Calculated properties

stishovite (SiO₂), +4.5% uniaxial strain along [110], other dimensions held
functional: DFT (PBEsol)
mean distance to the nearest neighbour: 1.774 Å
shortest distance from Si to its first shell of neighbours: 1.761 Å
longest distance from Si to its first shell of neighbours: 1.918 Å